Crystal  Symmetry  Case  Method  Remark  Result
CsRbMgCdSb2  Pmm2  1 + 1 superlattice  PBEsol  doubtful: the gap is so narrow that the bands may be inverted  mh* (harmonic average over directions) 0.362 m_0
monoclinic TiGeO4  P21, no. 4  2 + 2 superlattice  HSE06  doubtful  mh* (harmonic average over directions) 2.278 m_0
rhombohedral magnesium carbodiimide  R-3m, no. 166  -  r²SCAN  -  mh* (harmonic average over directions) 1.167 m_0
triclinic ordered Ba0.5Sr0.5O2  P-1, no. 2  2 + 2 superlattice  PBEsol  doubtful  mh* (harmonic average over directions) 3.955 m_0
orthorhombic ordered Sn0.125Ge0.125Si0.75  P2221, no. 17  2 + 2 superlattice  r²SCAN  -  mh* (harmonic average over directions) 0.201 m_0
PNBrCl  Cm  2 + 2 superlattice  r2SCAN+D3(BJ)  -  mh* (harmonic average over directions) 2.681 m_0
orthorhombic Mg2Zn2SSe3  Fmm2, no. 42  1 + 1 superlattice  PBEsol  -  mh* (harmonic average over directions) 0.378 m_0
cubic LiTaFeSn  F-43m, no. 216  -  LDA  -  mh* (harmonic average over directions) 0.897 m_0
orthorhombic CsRbCaMgSb2  Pmm2, no. 25  1 + 1 superlattice  r²SCAN  doubtful  mh* (harmonic average over directions) 0.857 m_0
SrLi2O2  I41/amd  -  rSCAN  -  mh* (harmonic average over directions) 1.689 m_0
tetragonal LiCuAl2Se2S2  P-4, no. 81  2 + 2 superlattice  PBEsol  doubtful  mh* (harmonic average over directions) 1.133 m_0
tetragonal Cd2SiGeN4  I-4, no. 82  1 + 1 superlattice  LDA  -  mh* (harmonic average over directions) 1.042 m_0
orthorhombic Sr2SiGeO6  Pmma, no. 51  2 + 2 superlattice  SCAN  -  mh* (harmonic average over directions) 1.127 m_0; median energy of optical excitations 11.24 eV
monoclinic HfZrRu2N4  P2/m, no. 10  -  LDA  doubtful: the gap is so narrow that the bands may be inverted  mh* (harmonic average over directions) 0.647 m_0
ScSeF  P4/nmm  -  WC  -  mh* (harmonic average over directions) 0.442 m_0
rhombohedral CdHgC2N4  R-3m, no. 166  2 + 2 superlattice  PBEsol  -  mh* (harmonic average over directions) 1.004 m_0
orthorhombic Rb2Pt3Se2S2  Fmm2, no. 42  1 + 1 superlattice  optB88-vdW  -  mh* (harmonic average over directions) 0.792 m_0
orthorhombic CsKNbVN4  Pmm2, no. 25  2 + 2 superlattice  HSE06  doubtful  mh* (harmonic average over directions) 0.373 m_0
Na2Cu2BrClI2  P3m1  1 + 1 superlattice  PBEsol  -  mh* (harmonic average over directions) 0.602 m_0
NaCaSb  F-43m  -  r²SCAN  -  mh* (harmonic average over directions) 1.825 m_0
zinc-blende germanium carbide  -  -  HSE06  -  mh* (harmonic average over directions) 0.330 m_0
monoclinic Cs2SnGeCl2Br4  Cm, no. 8  2 + 2 superlattice  PBEsol  doubtful: differences from other cells or methods may come from unequal k-meshes, smearings or other settings  mh* (harmonic average over directions) 0.099 m_0
monoclinic K2BiSbS2Te2  Pm, no. 6  1 + 1 superlattice  r²SCAN  doubtful  mh* (harmonic average over directions) 0.978 m_0
CsAuHgTeSe  Pmma  2 + 2 superlattice  r²SCAN  -  mh* (harmonic average over directions) 0.605 m_0
triclinic Ca2Mg2TaNbN6  P1, no. 1  2 + 2 superlattice  PBEsol  -  mh* (harmonic average over directions) 0.570 m_0
orthorhombic yttrium disulfide  Immm, no. 71  -  revTPSS  -  mh* (harmonic average over directions) 0.488 m_0; median energy of optical excitations 5.493 eV
orthorhombic Ca2CdZnSe4  Pmm2, no. 25  -  r²SCAN  -  mh* (harmonic average over directions) 1.507 m_0
tetragonal TlRbLi2Se2  P4mm, no. 99  -  PBEsol  doubtful  mh* (harmonic average over directions) 0.566 m_0
GaBiAl2O6  R3  1 + 1 superlattice  PBEsol  -  mh* (harmonic average over directions) 1.676 m_0
Zn2Cd2SSeTe2  C2  1 + 1 superlattice  r²SCAN  -  mh* (harmonic average over directions) 0.295 m_0
tetragonal ordered Sc0.5In0.5N  P-4m2, no. 115  1 + 1 superlattice  TPSS  -  mh* (harmonic average over directions) 1.144 m_0
orthorhombic PtGeO  Pca21, no. 29  -  PBEsol  -  mh* (harmonic average over directions) 1.119 m_0